Computed values

We ran r2SCAN+rVV10 on rhombohedral Ge2Te3 in #166 and found that its volume is 27.8 Å³ per atom.
We ran HSE on orthorhombic RbZnAuTe2 in #57 and found that its volume is 34.7 Å³ per atom.
When monoclinic Y2PaTc2 in #15 is calculated with GGA-PBEsol, the volume is 22.3 Å³ per atom.
We ran r²SCAN on tetragonal In16O17 in #119 and found that its volume is 17.5 Å³ per atom.